Crystal  Symmetry  System  Functional  Remark  Result
amorphous InGaZnO4 generated with a cooling rate of 270 K/ps  -  In atom (neighbours O at 2.08, 2.16 and 2.25 Å; nearest metal Ga at 3.14 Å; 3.79 Å from the defect) with the most spin in its sphere at an O vacancy holding one H (charge 0; as H on metal; the missing O was bonded to 2 In, 1 Ga and 1 Zn; nearest metals Ga at 1.8 Å, Zn at 2.0 Å, In at 2.3 Å, In at 3.6 Å and In at 3.7 Å)  HSE06 on r2SCAN geometries  a learned potential made the glass; this form is never the stable one in HSE06  l = 0 component of the spin population in the atom's PAW augmentation sphere 0.228 electrons; p component of the local spin magnetization in the PAW sphere 0.058 electrons; d-orbital spin population in the atom's PAW sphere 0.007 electrons
individual Zn atom on the (111) surface of Rh  -  -  DFT (PBEsol)  the same calculation in r2SCAN+rVV10 missed its lab check on metal adatoms  E_ads (vs. isolated atom, negative = bound) -2.002 eV
boron nitride  No. 216  O substituting for N next to S substituting for N, Cs-symmetric defect, net charge 0  RPBE at r2SCAN's lattice  -  average O–B bond length over 2 bonds to the defect O 1.464 angstrom
Zr(MeCp)2 adsorbed on Al-terminated D023-ZrAl3(110)  -  -  rev-vdW-DF2  -  net Bader charge of the adsorbate -0.06 e; work-function difference between the surface with and without the adsorbate, one adsorbate per 2.45 nm² -0.42 eV; highest harmonic vibrational frequency of the adsorbate 3142 cm^-1